Crystal & Space group & Case & Functional & Smallest-magnitude principal value of the ¹⁴N hyperfine tensor [MHz] & Principal component of A(¹⁴N) with the second-largest magnitude [MHz] & ¹⁴N hyperfine A-tensor eigenvalue with the largest absolute value [MHz] & Core spin-polarisation contribution to the ¹⁴N Fermi contact term [MHz] \\
\hline
wurtzite GaN & P63mc & (In(Ga)–V(N)) defect complex, charge 0, spin 1/2, about Cs symmetry, nucleus: N with 4 Ga at 1.94 to 1.96 Å, 1.95 Å from the atom with the most spin, mean of 2 alike & HSE06 hybrid DFT & 8.63 & 8.68 & 11.9 & -0.83 \\
BN & F-43m & Co(B) center, charge +1, spin 1/2, about Cs symmetry, nucleus: N with 3 B at 1.52 to 1.56 Å and 1 Co at 1.74 Å, 1.74 Å from the atom with the most spin & HSE06 hybrid DFT & 2.12 & 3.15 & 27.0 & -6.67 \\
wurtzite AlN & P63mc & Sc on Al's site next to a vacancy of N, charge 0, spin 1/2, about Cs symmetry, nucleus: N with 4 Al at 1.87 to 1.89 Å, 3.62 Å from the atom with the most spin, mean of 2 alike & HSE06 hybrid DFT & 17.5 & 17.7 & 24.6 & -1.93 \\
beta-Si3N4 & P63/m & Re on Si's site, charge 0, spin 1/2, about Cs symmetry, nucleus: N with 2 Si at 1.70 to 1.72 Å and 1 Re at 1.89 Å, 1.89 Å from the atom with the most spin & HSE06 hybrid DFT & -1.86 & -2.69 & -2.88 & 0.73 \\
HfZrO4 & Pc & (N(O)–N(O)) defect complex, polar orthorhombic phase, Hf and Zr in alternate (001) planes, charge +1, spin 1/2, on the O site with 1 Hf and 2 Zr at a mean 2.11 Å and the O site with 1 Hf and 2 Zr at a mean 2.11 Å, about C1 symmetry, nucleus: N with 1 N at 1.36 Å, 1 Zr at 2.06 Å and 1 Hf at 2.16 Å, part of the defect and with the most spin & HSE06 hybrid DFT & -7.18 & -8.85 & 75.1 & -27.8 \\